Computed values

| Compound | Space group | Functional | Result |
|---|---|---|---|
| hexagonal ZnTiO3 | - | r2SCAN+U+rVV10 | volume 10.2 Å³/atom |
| K2V3O8 | P4bm | r2SCAN+U | energy of formation -2.46 eV/atom |
| Ti3Mo3B4 | Amm2 | DFT (r2SCAN) | shear modulus 193.1 GPa; Young's modulus 462 GPa |
| CuSi2P3 | Cc | DFT (r2SCAN) | bulk modulus 105 GPa |
| MnCu2Ag | Fm-3m | DFT (r2SCAN) | volume 13.9 Å³/atom |
| PrMn2Si2B | P4/mmm | DFT (r2SCAN) | bulk modulus 116 GPa |
| LiGaSi2O6 clinopyroxene | C2/c | DFT (r2SCAN) | shear modulus 70 GPa; Young's modulus 178 GPa |
| Zr6FeGa2 | P-62m | DFT (r2SCAN) | shear modulus 50 GPa; Young's modulus 130 GPa |